We ran PBE on trigonal Cu3Sn2Bi (P-3m1, trigonal) and found that its mean density of states in a window of roughly ±0.4 eV centred on EF is 0.411 states/eV per atom.
When Cd_Al (next to 6 Al, 2 Cu and 3 Ni) in trigonal NiCuAl3 (P3m1, trigonal) (1/18 substitution) is calculated with PBE (remark: doubtful), the mean density of states in a window of roughly ±0.4 eV centred on EF is 0.209 states/eV per atom.
When W substituting for Nb in NbSnS3Se (P3m1) (1 in 4) is calculated with rev-vdW-DF2, the mean density of states in a window of roughly ±0.4 eV centred on EF is 0.324 states/eV per atom.
We ran r2SCAN+rVV10 on rhombohedral Zr4CN3 (R-3m, rhombohedral) and found that its mean density of states in a window of roughly ±0.4 eV centred on EF is 0.263 states/eV per atom.
When Pd_Pt in cubic PtNiSi (F-43m, cubic) (1/8 substitution) is calculated with vdW-DF-C09, the mean density of states in a window of roughly ±0.4 eV centred on EF is 0.444 states/eV per atom.
We ran PBE+D3 on Mg2AgCuSb2 (R3m) and found that its mean density of states in a window of roughly ±0.4 eV centred on EF is 0.174 states/eV per atom.
We ran PBE on Va_Hf^{×} in cubic Hf3TiN4 (Pm-3m, cubic) (supercell of 32 atoms) and found that its mean density of states in a window of roughly ±0.4 eV centred on EF is 0.359 states/eV per atom.
When Si_Al (next to 8 Al and 4 Cu) in tetragonal Cu2Al3 (I4/mmm, tetragonal) (1/15 substitution) is calculated with r²SCAN, the mean density of states in a window of roughly ±0.4 eV centred on EF is 0.306 states/eV per atom.
When Hf8C5 (R-3m) is calculated with PBE, the mean density of states in a window of roughly ±0.4 eV centred on EF is 0.385 states/eV per atom.
We ran PBE+D3(BJ) on S_Mo^{×} in hexagonal TaWMo2S8 (P-6m2, hexagonal) (supercell of 36 atoms) and found that its mean density of states in a window of roughly ±0.4 eV centred on EF is 0.283 states/eV per atom.
When Ge_Ti^{×} (site 1 of 3) in orthorhombic Ti2GeSi3 (C222, orthorhombic) (supercell of 24 atoms) is calculated with PBEsol, the mean density of states in a window of roughly ±0.4 eV centred on EF is 0.395 states/eV per atom.
When orthorhombic HfB2 (Cmmm, orthorhombic) is calculated with PBE, the mean density of states in a window of roughly ±0.4 eV centred on EF is 0.091 states/eV per atom.
When Va_N^{×} (site 1 of 4) in monoclinic HfTiN2 (P2/m, monoclinic) (supercell of 24 atoms) is calculated with r2SCAN+rVV10, the mean density of states in a window of roughly ±0.4 eV centred on EF is 0.418 states/eV per atom.
We ran r²SCAN on tetragonal La2AuCuAl6 (P4mm, tetragonal) and found that its mean density of states in a window of roughly ±0.4 eV centred on EF is 0.260 states/eV per atom.
When monoclinic W3MoS4Te4 (Pm, monoclinic) is calculated with PBE (remark: doubtful), the mean density of states in a window of roughly ±0.4 eV centred on EF is 0.282 states/eV per atom.
We ran r²SCAN on Va_Y^{×} (site 3 of 3) in trigonal Y3Sc2InP6 (P3m1, trigonal) (supercell of 48 atoms) and found that its mean density of states in a window of roughly ±0.4 eV centred on EF is 0.262 states/eV per atom.
We ran vdW-DF2 on a neutral Se-on-S antisite in Cd2SSe (R-3m) (28-atom cell) and found that its mean density of states in a window of roughly ±0.4 eV centred on EF is 0.126 states/eV per atom.
When monoclinic Sn2SiGe3 (Cm, monoclinic) is calculated with PBEsol, the mean density of states in a window of roughly ±0.4 eV centred on EF is 0.085 states/eV per atom and the alloy formation enthalpy from the Cm parent compounds SnSi2 and SnGe2 is 5.025 meV per atom.
When Bi_Te^{×} (site 2 of 6) in monoclinic BiSb3Te6 (Cm, monoclinic) (supercell of 30 atoms) is calculated with PBE+D3(BJ) (remark: doubtful: the average over energy may be far from the value at the Fermi level itself, and can even change the other way), the mean density of states in a window of roughly ±0.4 eV centred on EF is 0.246 states/eV per atom.
We ran AM05 on Hf substituting for Sc in ScZn3 (P63/mmc) (25% Hf) and found that its mean density of states in a window of roughly ±0.4 eV centred on EF is 0.442 states/eV per atom.
When L10 PdPt (P4/mmm, tetragonal) is calculated with rSCAN (remark: doubtful), the mean density of states in a window of roughly ±0.4 eV centred on EF is 1.507 states/eV per atom.
We ran revTPSS on Cu_Ni (next to 6 Al and 7 Ni) in orthorhombic Ni5Al3 (Cmmm, orthorhombic) (doped with 10% copper and biaxially strained by -2% in the (001) plane (tetragonal {110})) and found that its mean density of states in a window of roughly ±0.4 eV centred on EF is 0.473 states/eV per atom.
When cubic NbCo2 (Fd-3m, cubic) is calculated with PBEsol, the mean density of states in a window of roughly ±0.4 eV centred on EF is 1.511 states/eV per atom.
We ran PBE on rhombohedral NaMoO3 (R-3c, rhombohedral) and found that its mean density of states in a window of roughly ±0.4 eV centred on EF is 0.217 states/eV per atom.
When tetragonal Pd8PI (P-4, tetragonal) is calculated with PBE, the mean density of states in a window of roughly ±0.4 eV centred on EF is 0.535 states/eV per atom.
When P_Se in beta-AuSe (C2/m, monoclinic) (1/18 substitution) is calculated with PBE+D3(BJ), the mean density of states in a window of roughly ±0.4 eV centred on EF is 0.231 states/eV per atom.
When monoclinic HfZr7N8 (C2/m, monoclinic) is calculated with r²SCAN, the mean density of states in a window of roughly ±0.4 eV centred on EF is 0.302 states/eV per atom.
When RuB2 (Pmmn) is calculated with r²SCAN, the mean density of states in a window of roughly ±0.4 eV centred on EF is 0.230 states/eV per atom.
When MgCuSn (F-43m) is calculated with r²SCAN, the mean density of states in a window of roughly ±0.4 eV centred on EF is 0.320 states/eV per atom.
When Ta_Sc in trigonal ScCuSi (P31m, trigonal) (1/9 substitution) is calculated with r2SCAN+D3(BJ)-ATM, the mean density of states in a window of roughly ±0.4 eV centred on EF is 0.267 states/eV per atom.
We ran PBEsol on Mg6O4SeS (P-3m1) and found that its mean density of states in a window of roughly ±0.4 eV centred on EF is 0.047 states/eV per atom.
When Pt_Ni in rhombohedral RuNi (R-3m, rhombohedral) (1/16 substitution) is calculated with SCAN, the mean density of states in a window of roughly ±0.4 eV centred on EF is 1.231 states/eV per atom.